Calculated properties

1. tetragonal AlInSrTe₄ (P4/nbm, tetragonal): r2SCAN+rVV10 ΔH_f -0.95 eV atom⁻¹
2. monoclinic Ag₂GeHgS₃Te (Cm, monoclinic), conduction electrons: HSE06 + spin-orbit coupling thermopower at 600 K for a doping level of 1e+18 cm⁻³ -343 μV/K, thermopower at 600 K for a doping level of 1e+19 cm⁻³ -162 μV/K, thermopower at 600 K for a doping level of 1e+20 cm⁻³ -56 μV/K
3. BaAg2SiSe4 (I-42m): r2SCAN and r2SCAN+rVV10 maximum Pockels coefficient r_max 2.31 pm/V, largest product of the cubed refractive index and the Pockels coefficient 38.9 pm/V, largest electro-optic n³r normalised to the permittivity along the field 3.68 pm/V
4. BaZn2P2 (I4/mmm), holes: r2SCAN + spin-orbit coupling (remark: The undoped crystal's own electrons and holes change the coefficient by 10 μV/K or more up to 10¹⁸ per cm³ at 300 K, up to 10¹⁹ at 600 K and up to 10²⁰ at 900 K, and the second set's often at heavier doping and lower temperature too. Those values, of which some even have their sign reversed, hang on the gap, and on giving electrons and holes the same relaxation time. r2SCAN usually makes a gap too narrow. HSE06 gives these bands a gap of 0.53 eV) thermopower at 300 K for a doping level of 1e+18 cm⁻³ 191 μV/K, thermopower at 300 K for a doping level of 1e+19 cm⁻³ 208 μV/K, thermopower at 300 K for a doping level of 1e+20 cm⁻³ 77 μV/K, thermopower at 300 K for a doping level of 1e+21 cm⁻³ 51 μV/K